First-principles data

K3InBr4 (Pm-3m); r²SCAN; net spin moment 0.00 Bohr magnetons per atom
BaBiO₂F (P4/nmm, #129); r²SCANh; net spin moment 0.00 Bohr magnetons per atom
Cs₂CdTcCl₆ (Fm3̄m, #225); r²SCAN; net spin moment 0.00 Bohr magnetons per atom
TlTe (Fm3̄m, #225); r²SCAN+rVV10; net spin moment 0.00 Bohr magnetons per atom
NiH (P6₃/mmc, #194); r²SCAN; net spin moment 0.00 Bohr magnetons per atom
BeSiN2 (R3m); r²SCAN; net spin moment 0.00 Bohr magnetons per atom
CaNpF6 (P-6m2); r²SCAN+rVV10 (remark: the magnetic order is undecided); net spin moment 0.38 Bohr magnetons per atom
Ba2Rh3In (P63/mmc); r²SCAN; net spin moment 0.00 Bohr magnetons per atom